We ran WC on fluorite-type Al$_{2}$Cu (space group Fm$\bar{3}$m) (-0.5% biaxial strain in the (111) plane) and found that its calculated bandgap energy is 0.00 eV. In the lab, unstrained Al2Cu (Al2Cu type, I4/mcm) shows a band gap of 0 eV (a metal, no gap).
We ran r2SCAN on hexagonal GaTe (space group P6$_{3}$/mmc) (remark: doubtful) and found that its electronic density of states near the Fermi level (within about 0.2 eV) is 0.306 states/eV per atom and its average band velocity magnitude at E$_{F}$ is 8.124 10⁵ m/s.
When Mg2GeO4 (space group P-3m1) is calculated with PBE, the C$_{33}$ is 309.9 GPa, the C$_{44}$ is 60.51 GPa, the Poisson's ratio from the Hill-averaged bulk and shear moduli is 0.267, the polycrystalline longitudinal sound velocity is 6.936 km s⁻¹, the transverse sound velocity v$_{t}$ of the polycrystalline aggregate is 3.910 km s⁻¹ and the elastic-constant Debye temperature T$_{D}$ is 575.9 K. Measurements on Mg2GeO4 (olivine structure, Pnma) find a longitudinal speed of sound of 7.31 km/s (polycrystal, bulk density 4.038 g/cm3) and a transverse speed of sound of 4.16 km/s (polycrystal, bulk density 4.038 g/cm3).
We ran r2SCAN+rVV10 on Ru4N (space group Pm-3m) (on the lattice of Fe4N) and found that its electronic density of states near the Fermi level (within about 0.2 eV) is 0.694 states/eV per atom.
When monoclinic InAg$_{7}$O$_{4}$ (space group C2/m) (+1.5% biaxial strain in the (001) plane) is calculated with PBEsol, the a-axis lattice constant is 7.381 Å, the unit-cell parameter b is 6.348 Å, the cell parameter along the c axis is 9.335 Å, the volumetric mass density is 7.295 g cm⁻³, the mean nearest-neighbor separation is 2.080 Å and the shortest O–neighbor distance in the first coordination shell is 2.056 Å.
When rhombohedral MnFeC$_{2}$O$_{6}$ (space group R$\bar{3}$) (+3% biaxial strain in the (0001) plane, other dimensions held) is calculated with PBE, the mean nearest-neighbor separation is 1.491 Å, the shortest O–neighbor distance in the first coordination shell is 1.303 Å and the maximum first-shell bond length around oxygen is 1.303 Å.
When anatase TiO$_{2}$ (space group I4$_{1}$/amd) (-2% biaxial strain in the (100) plane) is calculated with PBEsol, the calculated bandgap energy is 2.07 eV. Experiment gives unstrained TiO2 (anatase, I41/amd) a band gap of 3.3 eV (298 K, stated as direct).
We ran PBE on antiperovskite Fe3GaN (space group Pm-3m) (spins alternating (111) planes) and found that its net magnetization is 0.00 μ_B/atom.
When cubic perovskite BaMoO3 (space group Pm-3m) (at 10 GPa) is calculated with PW91+U, the electronic density of states near the Fermi level (within about 0.2 eV) is 0.371 states/eV per atom.
We ran LDA on trigonal ScVBr$_{6}$ (space group P$\bar{3}$1m) (+2% uniaxial strain along [1-100]) and found that its electronic density of states near the Fermi level (within about 0.2 eV) is 0.779 states/eV per atom, its degree of spin polarisation around E$_{F}$ is 100 % and its highest spin magnetic moment among all atomic sites is 1.757 μ_B.
We ran PBE on rhombohedral Mg$_{3}$Zn$_{4}$O$_{7}$ (space group R3m) (R3m order with 43% unlike pairs) and found that its formation enthalpy is -1.95 eV atom⁻¹.
We ran PBE on MoNbS2Se2 (space group P-6m2) (on the lattice of MoReS2Se2) and found that its electronic density of states near the Fermi level (within about 0.2 eV) is 0.649 states/eV per atom.
We ran PBEsol on rhombohedral Li$_{4}$Rh$_{2}$ZnPb (space group R3m) and found that its formation enthalpy is -0.27 eV atom⁻¹.
We ran GFN1-xTB (tight binding) on trigonal Bi$_{2}$TeSe (space group P3m1) and found that its lowest optical phonon frequency at Γ (imaginary shown as negative) is 12.61 1/cm.
We ran rev-vdW-DF2 on rhombohedral GeSn$_{4}$C$_{5}$ (space group R3m) and found that its electronic density of states near the Fermi level (within about 0.2 eV) is 0.366 states/eV per atom.
When rhombohedral TiTa$_{2}$NbN$_{4}$ (space group R3m) (at 2 GPa) is calculated with r2SCAN, the volume per atom is 10.3 Å3/atom.
When tetragonal Zr$_{2}$CN (space group P4/mmm) (P4/mmm order with 22% unlike pairs) is calculated with RPBE (remark: doubtful: it includes the strain energy of another functional's geometry), the formation enthalpy is -1.27 eV atom⁻¹.
We ran PBE0@PBE on GaB2P3 (space group I-4m2) and found that its calculated bandgap energy is 1.87 eV.
When wurtzite SiC (+1.6% biaxial strain in the (10-10) plane) is calculated with PBEsol, the cell parameter along the c axis is 5.138 Å, the volumetric mass density is 3.119 g cm⁻³, the mean nearest-neighbor separation is 1.893 Å, the shortest Si–neighbor distance in the first coordination shell is 1.893 Å, the maximum first-shell bond length around silicon is 1.926 Å and the ε$_{⊥}$ (normal to the (10$\bar{1}$0) plane) is -0.520 %. In the lab, unstrained SiC (2H (wurtzite), P63mc) shows a = 3.08, c = 5.05 Å. In the lab, unstrained SiC (2H wurtzite, P63mc) shows a density of 3.2 g/cm³ (single crystal, X-ray density, X-ray diffraction).
When monoclinic Li$_{2}$CoTiO$_{4}$ (space group C2/m) is calculated with HSE06, the highest spin magnetic moment among all atomic sites is 0.886 μ_B.
When hexagonal PbZnSSe (space group P$\bar{6}$m2) is calculated with rev-vdW-DF2 (remark: doubtful), the cell parameter along the c axis is 16.69 Å.
When anatase HfO2 (space group I41/amd) (at 9 GPa) is calculated with HSE06@PBE, the calculated bandgap energy is 6.30 eV. In the lab, HfO2 (phase not stated) shows a band gap of 6.0 eV (gate oxide).
We ran r2SCAN on monoclinic NaFeO$_{2}$ (space group C2/m) (+2.4% biaxial strain in the (100) plane) and found that its highest spin magnetic moment among all atomic sites is 4.091 μ_B. Measurements on unstrained NaFeO2 (β, Pna21) find an ordered moment of 4.2 μB (for Fe, 290 K).
We ran PBEsol on tetragonal CoCuAl$_{4}$ (space group P4/mmm) and found that its electronic density of states near the Fermi level (within about 0.2 eV) is 0.489 states/eV per atom.